Computed values

r2SCAN run on Al3BGa2In3N12Sc3 (space group No. 143) finished: mean electron effective mass = 0.25 m_e
PBEsol run on ordered CdS0.75Te0.25 (space group No. 156) finished: lattice constant a = 4.235 Å, lattice constant c = 13.89 Å
PBEsol run on CuCrS2 (space group R3m), Ni substituting for Cr, 1 in 7 (remark: doubtful) finished: net spin moment of the cell = 15.01 μB, largest spin moment on one atom = 2.693 μB
r2SCAN+D3(BJ) run on ilmenite-type CdO3Sn (11-20) surface, t_film = 11.0 Å (remark: doubtful: it includes the strain energy of another functional's geometry) finished: surface energy = 1.54 J/m2
PBEsol run on CuAl3 (space group R-3m), (11-20) surface, 5.7 Å film finished: work function = 4.03 eV
PBE run on ordered Mg0.8Zn0.1Cd0.1O (space group No. 10) finished: volume = 10.1 Å³/atom
LDA run on Ge2PbSi (11-20) surface (space group No. 160), t_film = 8.5 Å (remark: doubtful) finished: density of states within about 0.2 eV of the Fermi level = 0.247 states/eV per atom
HSE06 run on PtS4Sn (space group No. 12), atomically thin sheet, 1-layer finished: calculated smallest direct gap = 2.654 eV
PBEsol run on TiMoSi2 (space group Pmn21), neutral Si-on-Ti antisite, 32-atom cell finished: density of states within about 0.4 eV of the Fermi level = 0.577 states/eV per atom
HSE06 run on ordered PbTe0.5S0.5 (space group No. 123) (remark: doubtful: it includes the strain energy of another functional's geometry) finished: energy of mixing from PbS and PbTe in the Fm-3m structure = 93.70 meV/atom
r2SCAN run on TiW6 (110) surface (space group No. 12), t_film = 4.3 Å (remark: doubtful: it includes the strain energy of another functional's geometry) finished: surface energy = 3.58 J/m2
PBE run on BiZn (010) surface (space group No. 61), t_film = 8.1 Å finished: electron affinity = 4.05 eV
PBE run on L10 AuPd (space group No. 123) finished: energy of mixing from Au and Pd in the Fm-3m structure = -79.47 meV/atom
r2SCAN+D3(BJ) run on berndtite (S2Sn) (space group No. 164), atomically thin sheet, 3-layer slab finished: ionization energy = 6.98 eV; vs experimental value: S2Sn (P-3m1): ionisation energy = 6.44 eV (single crystal, 300 K, slight surface contamination, possible band bending, XPS)
r2SCAN run on C5GeSi6 (space group No. 146), substitutional arsenic on the germanium site (As_Ge), 1 out of 4 finished: calculated widest gap near the Fermi level = 1.833 eV, calculated gap between filled and empty levels = 0.000 eV
PBEsol run on RhNiAs (space group P4/nmm), (100) surface, 8.9 Å film finished: work function = 4.96 eV
PBEsol run on ordered Al0.5In0.5P0.25As0.75 (space group No. 25) finished: volume = 25.0 Å³/atom
PBE run on CoCu2 (111) surface (space group No. 225), t_film = 9.6 Å finished: calculated band gap = 0.00 eV
PBEsol run on BrPSbTl (11-20) surface (space group No. 160), t_film = 4.0 Å finished: ionization energy = 4.70 eV
HSE06@PBE run on ordered Sb2Se1.5Te1.5 (space group No. 12), atomically thin sheet, 1-layer finished: electron affinity = 4.34 eV
PBEsol+D3(BJ) run on BrGaS, substitutional arsenic on the sulfur site (As_S) in a sheet, 25% As-doped (remark: doubtful) finished: net spin moment of the cell = 0.000 μB, largest spin moment on one atom = 0.000 μB
PBE run on ordered Zr0.5Ti0.5N (space group No. 166), substitutional iron on the titanium site (Fe_Ti), 1 out of 7 finished: substitution energy = 3.57 eV
r2SCAN run on ordered YSc0.5In0.5N2 (space group No. 139), neutral yttrium interstitial (Y_i), 32-atom cell, μi = μi(pure element) (remark: doubtful: it includes the strain energy of another functional's geometry) finished: formation energy = 7.28 eV
PBE run on CGeSi2 (space group No. 156), neutral silicon monovacancy (V_Si) (next to 3 C), 32-atom cell, μi = μi(pure element) (remark: doubtful) finished: formation energy = -0.95 eV